| Compound | Symmetry | Theory | Remark | Result |
|---|---|---|---|---|
| Ca4CdAs | P4/mmm, tetragonal | HSE06 | - | calculated bandgap 0.00 eV |
| KGaO2 | P63/mmc | HSE06 | doubtful | m_h* (harmonic average over directions) 1.402 m_e |